Simulation summary

Calculations on Cu on Ta(110)-supported pseudomorphic bilayer Ti (one adatom) with r2SCAN+rVV10 (remark: this method missed its lab check on metal adatoms; the added element's arrangement is assumed) yield a ΔE_ads from the free atom (negative = exothermic) of -3.802 eV.
With ωB97X-D3(BJ), we obtain for the product complex of the gas-phase protolysis Ir(EtCp)(cod) + N2H4 → Ir(NH2NH)(cod) + EtCpH (singlet; EtCpH: 1-ethylcyclopentadiene, cod: 1,5-cyclooctadiene) an entropy relative to the separated reactants at 298 K and 1 bar of -191.4 J/(mol K) and a sum of Hirshfeld charges on the atoms of the first reactant of -0.08 e.
With ωB97M-V//r2SCAN+rVV10, we obtain for the reaction Al* + 3 F* + CO(g) → Al vacancy + AlF3(CO)(g) at a top Al atom (originally bonded to 3 O and 3 F) on fluorinated α-Al2O3(0001) with 15.3×10¹⁴ F/cm² (1.37 nm² cell) (remark: not checked against measurements) an overall energy of reaction per atom etched of 4.05 eV.
Calculations on H2O adsorbed on a full inhibitor layer of trimethoxy(propyl)silane (bound by Si(nPr)(OMe)3 + H* → SiC5H13O2* + CH4O; 2.8 per nm²) on a-SiO2 (4.1 OH/nm²) (1.45 nm² cell, gas at 10 Pa) with transition-state theory on optB88-vdW//r2SCAN+rVV10 (remark: r2SCAN+rVV10 missed its lab check on layers' densities and losses; one patch of a glass that a learned potential made; the slab has a lower form) yield a log10 of the equilibrium fractional coverage by the intact molecule at 250 °C, ignoring reactions of -8.0.
Calculations on a free-standing (100) film of 6 cation layers cut from polar orthorhombic (Pca21) ZrO2 (polar axis c, with 1 H2O taken up on each face per 26 Å² cell) with LDA on r2SCAN+rVV10 geometries (remark: the same calculation in r2SCAN+rVV10 missed its lab check) yield a surface energy γ (mean of both faces, relative to the crystal and free H2O at 0 K) of 0.27 J m-2 and a binding energy per adsorbed H2O relative to the pristine film (negative for favorable binding) of -2.353 eV.
Calculations on the transition state of the gas-phase reaction NH3 + Si(OH)3(Si(OH)3) → SiH(OH)3 + Si(OH)3(NH2) (singlet path, step 1 of 2; second reactant: a molecular model of an oxygen vacancy, which is an Si-Si bond; surface modeled: silica) with ωB97X-D3(BJ) (remark: another of the model's groups binds in the highest saddle, which may lie too low) yield an imaginary frequency magnitude of 129 cm-1, a H–O distance for the extra bond between the two reactants of 1.72 angstrom, a Mayer bond order for the additional inter-reactant H-O bond of 0.13 and a sum of Hirshfeld charges on the atoms of the first reactant of 0.36 e.
Calculations on Ga substituting for Al (Ga_Al) in Al7BN8 [Cm, no. 8] (an ordered alloy, on the 4b site with 4 N neighbours at a mean 1.90 Å) with r2SCAN yield a r_min(Ga–N), charge state q = +2 of 1.84 angstrom, a Ga off-site displacement, q = +2 of 0.19 angstrom, a r_min(Ga–N), charge state q = +1 of 1.89 angstrom, a Ga off-site displacement, q = +1 of 0.12 angstrom, a r_min(Ga–N), charge state q = 0 of 1.90 angstrom and a Ga off-site displacement, q = 0 of 0.01 angstrom.
With HSE06 on r2SCAN geometries, we obtain for an O atom (bonded to 2 In and 2 Zn; 3.40 Å from the defect) at an O vacancy holding one H (charge +1; as H on metal; the missing O was bonded to 1 Ga and 2 Zn; nearest metals Ga at 1.9 Å, Zn at 2.1 Å, Zn at 2.2 Å, Zn at 3.0 Å and Ga at 3.0 Å) in amorphous InGaZnO4 of low density (5.24 g/cm³) (remark: such values missed their lab check; a learned potential made the glass; includes a lasting rearrangement of the glass) a ¹⁷O quadrupole coupling constant (C_Q) of -1.39 MHz.
Calculations on Rh* on Rh(111) in the presence of 23.8 preadsorbed B* per nm² (1.01 nm² cell) with optB88-vdW//rev-vdW-DF2 (remark: the same calculation in rev-vdW-DF2 missed its lab check on clean surfaces; the surface itself rearranges; the layer rearranges into a lower form than its reference; an adsorbed state may be short-lived; the layer has a lower arrangement that the search missed) yield a formation energy with solid elemental Rh as reference of -0.19 eV and a change in adsorption energy relative to the clean surface (positive = weaker binding) of -1.66 eV.
Calculations on chlorine at the Σ5 (210)[001] symmetric tilt grain boundary in fcc iridium (most stable interstitial site, one solute atom per 0.83 nm²) with r2SCAN (remark: this method missed its lab check) yield a segregation energy ΔE_seg from a bulk Ir substitutional site (negative if bound) of -0.94 eV.
With r2SCAN+rVV10, we obtain for a free-standing wurtzite (P6_3mc) GaN(0001) slab with 4 cation layers (2×2 cell, with 3 × (F⁻ added on the positive face and H⁺ added on the negative face) per 35 Å² cell) (remark: not checked against measurements) a longitudinal surface stress along the 6.37 Å edge of the surface cell (negative if compressive) of 1.15 N/m, an in-plane surface stress normal to the 6.37 Å lattice vector (positive = tensile) of 1.13 N/m and an absolute shear surface stress along the 6.37 Å lattice vector of 0.01 N/m.
Calculations on N on C's site in 3C-SiC [F-43m] (charge +1) with HSE06 yield an interatomic separation r(N-Si) for the 4 Si atoms closest to N of 1.90 angstrom and a force constant k of the N–Si stretch (4 nearest Si atoms) of 4.4 eV/Å².